Simulation summary

BaZnOTe (P63mc) was studied in r2SCAN+D3(BJ), where its static permittivity equals 11.1.
BeInAlSeS$_{3}$ (P1, No. 1) was studied in GGA-PBEsol, where its mean electronic relative permittivity equals 6.083 and its long-wavelength refractive index (mean over directions) equals 2.466.